Computed values

We ran SOGGA11 on tetragonal CaRuAl2 (P4/mmm, No. 123) (fixed CaRuGa2 cell) and found that its electronic DOS in a window of about ±0.2 eV centered on the Fermi energy is 0.382 states/eV per atom and its average band velocity magnitude at EF is 4.430 10⁵ m/s.
We ran WC on tetragonal TaVSi2P2 (P4mm, No. 99) (fixed TaVSi2As2 cell) and found that its electronic DOS in a window of about ±0.2 eV centered on the Fermi energy is 0.312 states/eV per atom.
When monoclinic Sr2MgAlIn2 (Cm, No. 8) is calculated with DFT (LDA), the electronic DOS in a window of about ±0.2 eV centered on the Fermi energy is 0.440 states/eV per atom.
When tetragonal TiWN2 (I41/amd, No. 141) is calculated with DFT-PBEsol, the electronic DOS in a window of about ±0.2 eV centered on the Fermi energy is 0.532 states/eV per atom.
We ran DFT (LDA) on tetragonal MgZrCd (P4/nmm, No. 129) and found that its electronic DOS in a window of about ±0.2 eV centered on the Fermi energy is 0.561 states/eV per atom.
We ran DFT-PBEsol on tetragonal BaMgZn (P4/nmm, No. 129) (remark: doubtful: the average over energy may be far from the value at the Fermi level itself, and can even change the other way) and found that its electronic DOS in a window of about ±0.2 eV centered on the Fermi energy is 0.801 states/eV per atom.
We ran r2SCAN+D3(BJ) on monoclinic HfVSe2Te2 (P2/m, No. 10) (fixed HfZrSe2Te2 cell) and found that its electronic DOS in a window of about ±0.2 eV centered on the Fermi energy is 0.370 states/eV per atom, its spin polarization near the Fermi level is 47.33 % and its maximum site-projected spin moment is 1.749 Bohr magnetons.
When Ti2Ru3IrAl2 (I-4m2) is calculated with vdW-DF3-opt1, the electronic DOS in a window of about ±0.2 eV centered on the Fermi energy is 0.503 states/eV per atom.